At the LDA on r2SCAN+rVV10 geometries level, a free-standing (110) film of 7 cation layers cut from zinc blende (F-43m) ZnO (indexed on a 4.5 × 4.5 × 4.5 Å cell, bare) (remark: not checked against measurements) shows a surface formation energy (mean of both faces) of 1.20 J/m², an energy relative to bulk wurtzite (P63mc) of 325.8 meV per cation, an energy of the crystal that it was cut from relative to the bulk wurtzite (P63mc) phase of 13.2 meV per cation and an absolute vacuum-level difference between the two surfaces of 0.00 eV.
At the ωB97M-V//ωB97X-D3(BJ) level, the gas-phase dissociative ionization e⁻ + NiF3 → NiF2⁺ + F + 2 e⁻ (remark: not checked against measurements) shows a 0 K thermochemical threshold energy of 14.08 eV.
At the DD-PBE0 on HSE06 geometries level, the C_O defect in alpha-quartz silicon dioxide (charge +1, spin 1/2, about C1 symmetry, nucleus: Si with 4 O at 1.59 to 1.64 Å, 4.24 Å from the atom with the most spin) (remark: this charge is never the stable one) shows an integrated spin magnetization in the atom's Voronoi volume of 0.002 electrons.
At the rev-vdW-DF2 level, (CH₃)₃CN/t-MoSi₂(112), Si-terminated surface (1.24 nm² of surface per periodic cell) (remark: the surface itself rearranges; a forced packing, past saturation) shows an electron work function at a surface coverage of 4.8 nm⁻² of 3.61 eV and an average Bader charge per adsorbate at a coverage of 4.8 nm⁻² of -1.38 e.
At the DD-PBE0 on HSE06 geometries level, the Al_Hf defect in ferroelectric orthorhombic hafnia (charge state +1, total spin 1, approximate point group C1) (remark: a lower, rearranged state exists; the electron may be partly the host's own) shows a spin population summed over all Al atoms of -0.01 electrons, a spin population summed over all Hf atoms of -0.04 electrons and a spin population summed over all O atoms of 2.06 electrons.
According to ωB97M-V//ωB97X-D3(BJ), gaseous Nb(NtBu)H⁺ (cation of: (tert-butylimido)hydridoniobium) has a ground state multiplicity M of 2.
According to r2SCAN+rVV10, the Wulff shape of antipolar orthorhombic (Pbca) ZrO2 (long axis a, bare, built from the faces (001), (010), (011), (100), (201), (210), (211)) (remark: not checked against measurements) has an area share of the (210) faces of 0.0 %.
At the r2SCAN+rVV10 level, the removal of one surface atom as RuBr3(g) on initially bare Ru(0001), after adsorbing 7.9 Br per nm² (0.76 nm² cell) (remark: not checked against measurements; an upper bound) shows an E_rem, lowest value among the sites found, any ligands sourced from the surface of 6.99 eV.
According to DD-RSH-CAM, the Siᵢ defect in rhombohedral yttrium oxyfluoride (remark: a lower state may be missing; the host's gap may be too wide; this method missed its lab check) has an ε(2-/2+) − Ev of 6.21 eV and an Ec − ε(2-/2+) of 2.31 eV.
According to transition-state theory on ωB97M-V//r2SCAN+rVV10, bis(ethylcyclopentadienyl)ruthenium adsorbed on a full inhibitor layer of trichloro(propyl)silane (bound by Si(nPr)Cl3 + H* → SiC3H7Cl2* + HCl; 2.6 per nm²), less one molecule per cell, on amorphous Si3N4 with 4.3 NH2 and 4.3 NH per nm² (1.16 nm² cell, gas at 10 Pa) (remark: not checked against measurements; one patch of a glass that a learned potential made; the slab has a lower form; with estimated vibrations) has a log10(θ) at adsorption-desorption equilibrium for the intact molecule, 250 °C, reactions ignored of -6.6.
According to HSE06 on r2SCAN geometries, hydrogen interstitial at the 90-degree Si-core basal-plane Shockley partial in SiC (silicon carbide) in P6₃mc (4H polytype, Burgers vector 1/3⟨1-100⟩, line along ⟨11-20⟩, glide plane (0001), core structure: glide set, with the single-period reconstruction, one defect per 12.3 Å of line) (remark: the same calculation in r2SCAN missed its lab check in Si; the clean core has a lower form, which was corrected for) has a defect–dislocation interaction energy at defect charge q = +1, with attraction counted as positive of 1.42 eV and a defect–dislocation interaction energy at defect charge q = -1, with attraction counted as positive of 1.14 eV.
At the PBEsol ΔSCF on HSE06 geometries level, an O atom (bonded to 3 Al at 1.80 to 1.98 Å; 4.7 Å from the defect's centre; 1.2 Å into the amorphous Al2O3 from the interface) at an O vacancy (charge +2; 2.0 Å into the amorphous Al2O3 from the interface) in a stack of Al₂O₃ on InGaZnO₄ (both amorphous) (remark: atoms' shifts narrowly missed their lab check; one small model of the interface; includes a wider rearrangement of the stack) shows a final-state contribution to the O 1s core-level shift relative to the same atom without the defect of 0.13 eV.